compound, method, activation entropy ΔS‡ at 298 K and 1 bar for the singlet pathway from isolated reactants [J/(mol K)], ZPE(TS) − ΣZPE(isolated reactants) for the singlet path [kJ/mol]
the gas-phase ligand exchange SiHCl3 + BBr3 → SiBrCl3 + BHBr2, ωB97X-D3(BJ), -171.8, 4.6